DFT results

We ran MACE-MPA-0 (machine-learned potential) on NbW6 (space group C2/m) and found that its shear modulus (Hill average) is 138.2 GPa, its Young's modulus (Hill average) is 365.9 GPa, its Poisson's ratio (Hill average) is 0.324, its longitudinal speed of sound in a polycrystal is 5.523 km/s, its transverse speed of sound in a polycrystal is 2.818 km/s and its elastic Debye temperature is 370.7 K. When PdPtSi (space group Pnma) is calculated with PET-OMAD-S (machine-learned potential), the shear modulus (Hill average) is 43.02 GPa, the Young's modulus (Hill average) is 120.6 GPa, the Poisson's ratio (Hill average) is 0.402, the longitudinal speed of sound in a polycrystal is 4.526 km/s, the transverse speed of sound in a polycrystal is 1.832 km/s and the elastic Debye temperature is 254.8 K. When CsSe4TaTl2 (space group I-42m) is calculated with PET-OMat-S (machine-learned potential), the shear modulus (Hill average) is 5.24 GPa, the Young's modulus (Hill average) is 14.15 GPa, the elastic constant C11 is 43.13 GPa, the elastic constant C12 is 6.49 GPa, the elastic constant C13 is 6.04 GPa and the elastic constant C33 is 22.82 GPa. When AlBiInP (space group P3m1) is calculated with PET-OMat-S (machine-learned potential), the shear modulus (Hill average) is 13.05 GPa, the Young's modulus (Hill average) is 35.40 GPa, the elastic constant C11 is 50.27 GPa, the elastic constant C12 is 31.17 GPa, the elastic constant C13 is 32.88 GPa and the elastic constant C33 is 87.28 GPa. When AgAuCe2Si2 (space group P3m1) is calculated with MACE-MPA-0 (machine-learned potential), the shear modulus (Hill average) is 38.01 GPa, the Young's modulus (Hill average) is 96.37 GPa, the elastic constant C11 is 148.5 GPa, the elastic constant C12 is 49.88 GPa, the elastic constant C13 is 49.70 GPa and the elastic constant C33 is 70.32 GPa. We ran PET-MAD-S 1.6 (machine-learned potential) on In3Rh2Ru (space group I4/mmm) (I4/mmm chemical order, 67% hetero-pairs) and found that its shear modulus (Hill average) is 73.77 GPa, its Young's modulus (Hill average) is 189.8 GPa, its highest zone-centre vibration of the computed cell is 210.2 cm⁻¹, its energy relative to the P4/mmm order is -14.61 meV/atom, its Poisson's ratio (Hill average) is 0.286 and its longitudinal speed of sound in a polycrystal is 4.744 km/s. We ran EAM (force field) on L10-ordered AuFe and found that its shear modulus (Hill average) is 46.35 GPa, its Young's modulus (Hill average) is 126.7 GPa, its elastic constant C11 is 245.4 GPa, its elastic constant C12 is 107.8 GPa, its elastic constant C13 is 138.7 GPa and its elastic constant C33 is 174.1 GPa. We ran SevenNet-0 (machine-learned potential) on Co4Cu5 (space group I4/mmm) and found that its shear modulus (Hill average) is 47.85 GPa, its Young's modulus (Hill average) is 131.7 GPa, its elastic constant C11 is 251.9 GPa, its elastic constant C12 is 117.5 GPa, its elastic constant C13 is 159.9 GPa and its elastic constant C33 is 224.1 GPa. When BaGe3O4 (space group P-62c) (in the BaSn3O4 lattice) is calculated with MACE-MPA-0 (machine-learned potential), the shear modulus (Hill average) is 13.01 GPa, the Young's modulus (Hill average) is 32.06 GPa, the elastic constant C11 is 23.53 GPa, the elastic constant C12 is 12.68 GPa, the elastic constant C13 is 9.95 GPa and the elastic constant C33 is 90.98 GPa. When Ti2CoAl2 (space group R3m) is calculated with EAM (force field), the shear modulus (Hill average) is 32.99 GPa, the Young's modulus (Hill average) is 88.21 GPa, the elastic constant C11 is 156.5 GPa, the elastic constant C12 is 76.24 GPa, the elastic constant C13 is 54.32 GPa and the elastic constant C33 is 135.2 GPa. When Mn3W5 (space group P4/mmm) is calculated with PET-OMat-S (machine-learned potential), the shear modulus (Hill average) is 60.35 GPa, the Young's modulus (Hill average) is 164.9 GPa, the elastic constant C11 is 235.7 GPa, the elastic constant C12 is 182.5 GPa, the elastic constant C13 is 174.5 GPa and the elastic constant C33 is 344.4 GPa. We ran PET-OMat-S (machine-learned potential) on Li3NbO4 (space group I4/mmm) and found that its shear modulus (Hill average) is 97.87 GPa, its Young's modulus (Hill average) is 229.0 GPa, its elastic constant C11 is 326.1 GPa, its elastic constant C12 is 87.18 GPa, its elastic constant C13 is 43.61 GPa and its elastic constant C33 is 140.6 GPa.